DFT (r2SCAN) predicts that CuAu₆ (space group P4/mmm, No. 123) (remark: metallic, and in good metals electrons carry most of the heat) has an electronic thermal conductivity from the Wiedemann–Franz law at room temperature of 120 W/m·K, a Pugh ratio (K/G) of 7.09, a P-wave velocity VP of 3.15 km/s, a vt of 1.09 km/s, an average sound velocity of 1.23 km/s, a Debye temp. of 140 K and a minimum lattice contribution to the thermal conductivity of 0.43 W/m·K. r2SCAN + spin-orbit coupling gives C26H26N2O3S (space group P1) a valence-band spin splitting Δv of 0.00 meV and an energy separation of the spin-split conduction bands of 0.00 meV. r2SCAN+rVV10 gives Ba₂HfZrS₆ (space group Fm3̄m, No. 225) an average Bader charge of Ba of 1.58 e, an average Bader charge of Hf of 2.26 e, an average Bader charge of Zr of 2.21 e and an average Bader charge of S of -1.27 e. r2SCAN+U predicts that VSb₃(PO₄)₆ (space group R3, No. 146) has an energy separation to the next valence band of the same spin of 0.00 eV and an energy separation between the spin-up and spin-down valence-band maxima of 2.09 eV. r2SCAN+rVV10 shifted to the HSE06 gap predicts that C12H20Cl8N2Ni3O2 (space group P-1) has an index of refraction at 589 nm along a principal axis tilted 5° from b of 1.68, a refractive index at 589 nm at 28° to the c axis of 1.80 and a principal refractive index at 589 nm (29° from a) of 1.82. DFT (r2SCAN) predicts that KIn(CO₃)₂ (space group R3̄, No. 148) has an energy offset between the first and second valence bands of 0.02 eV. DFT (r2SCAN) gives the 193Ir Mössbauer resonance in Y₂Ru₃IrGe₄ (space group P4̄m2, No. 115) a chemical isomer shift of Ir relative to iridium metal of -0.50 mm/s. r2SCAN+rVV10 predicts that C16H39NaO6Si3 (space group R3) has a 1s-projected electron count per H site in the occupied bands of 0.6, a normalized first moment of the occupied H 1s projected density of states about the VBM of -5.66 eV, a 3p-projected electron count per Si site in the occupied bands of 1.5, a normalized first moment of the occupied Si 3p projected density of states about the VBM of -4.58 eV, a 2p-projected electron count per C site in the occupied bands of 3.2 and a normalized first moment of the occupied C 2p projected density of states about the VBM of -5.52 eV. DFT (r2SCAN) gives Mg₂AuZn (space group P4/mmm, No. 123) a free-carrier plasma energy without interband screening of 8.27 eV, a lowest plasmon frequency of 10.41 eV, a −Re(ε)/Im(ε) at a wavelength of 633 nm of 2.5, a solar absorptivity of the opaque material of 13 %, a visible transmittance T_vis at a film thickness of 10 nm of 22 % and an energy width ΔE of the hyperbolic window of 0.00 eV. DFT (r2SCAN) gives YScPd₄Sn₂ (space group R3̄m, No. 166) an orbital-resolved DOS at EF for Y 4d (eV⁻¹ per Y atom) of 0.55, an orbital-resolved DOS at EF for Sc 3d (eV⁻¹ per Sc atom) of 0.64, an orbital-resolved DOS at EF for Pd 4d (eV⁻¹ per Pd atom) of 0.27, an orbital-resolved DOS at EF for Sn 5s (eV⁻¹ per Sn atom) of 0.033 and an orbital-resolved DOS at EF for Sn 5p (eV⁻¹ per Sn atom) of 0.53. DFT (r2SCAN) gives Na₃Pr(BO₃)₂ (space group P2₁/c, No. 14) an elastic constant C44 of 33.7 GPa, an elastic constant C55 of 26.4 GPa, an elastic constant C66 of 19.1 GPa, an elastic constant C15 of -14.6 GPa, an elastic constant C25 of -4.4 GPa and an elastic constant C35 of -7.2 GPa. r2SCAN+rVV10 predicts that Y₅CuBi₃ (space group P6̄2m, No. 189) has an orbital-resolved DOS at EF for Y 4d (eV⁻¹ per Y atom) of 1.06, an orbital-resolved DOS at EF for Cu 3d (eV⁻¹ per Cu atom) of 0.082, an orbital-resolved DOS at EF for Bi 6s (eV⁻¹ per Bi atom) of 0.013 and an orbital-resolved DOS at EF for Bi 6p (eV⁻¹ per Bi atom) of 0.090.